Simulation summary

## rhombohedral CO3Rb in R-3c, -3.6% biaxial strain in the (11-20) plane
DFT-PBEsol results
remark: doubtful: the average over energy may be far from the value at the Fermi level itself, and can even change the other way
density of states within about 0.2 eV of the Fermi energy: 1.095 states/eV per atom